Computed values

[AM05] polar orthorhombic zirconia(100) slab, 10.6 Å thick film: electron affinity = 3.12 eV; vs lab value: ZrO2 (phase not stated): electron affinity = 2.5 eV
[PBEsol] KAgSiO3 (space group C2/c), (001) surface, 10.0 Å film: electron affinity = 1.82 eV
[rev-vdW-DF2] Ge2Sb4S3Te5 (space group #6), nanosheet, 1L (remark: doubtful): electron affinity = 5.35 eV
[PBE] ZnTa2O6 (zinc tantalate) (space group #5), (001) surface plane, 11.7 Å thick film: electron affinity = 2.10 eV
[HSE06] Be2PI (space group #160), nanosheet, 2 ML (remark: doubtful): electron affinity = 4.40 eV
[PBE0@PBE] GeSiO4 (space group Pc), (010) surface, 10.2 Å film: electron affinity = 3.50 eV
[PBE0@PBE] Pb3SSe2 (space group Immm), (010) surface, 12.1 Å film: electron affinity = 2.84 eV
[LDA] r-BN (space group R3m), sheet, 3 layers (remark: doubtful): electron affinity = 1.78 eV; vs lab value: BN (cubic, F-43m): electron affinity = -0.3 eV
[BLYP] AlAs (aluminum arsenide), thin film exposing the (110) face, approx. thickness 8 Å, Sb instead of the outermost As: electron affinity = 3.84 eV
[PBE+D3(BJ)] InGaS2 (space group #160), nanosheet, 4 ML (remark: doubtful): electron affinity = 4.32 eV
[PBEsol] Sc2S2Se(100) slab (space group #119), 5.7 Å thick film: electron affinity = 5.31 eV
[vdW-DF-C09] YOI (yttrium oxyiodide) (space group #129), nanosheet, 1L: electron affinity = 2.83 eV
[PBEsol] NaI (sodium iodide), thin film exposing the (110) face, approx. thickness 11 Å, Li instead of the outermost Na: electron affinity = 2.76 eV
[PBE+D3(BJ)] MgZn2S3, thin film exposing the (010) face, approx. thickness: 12 Å, orientation: {110} (parent cubic basis): electron affinity = 3.25 eV
[PBE] MoWSe4, Cr_W in a sheet, Cr doping level: 25% (remark: doubtful): electron affinity = 3.88 eV
[PBEsol] AlSb (aluminum antimonide), (110) surface plane, 4.4 Å thick film: electron affinity = 3.81 eV; vs lab value: electron affinity = 3.6 eV (single crystal, (110) face, 300 K)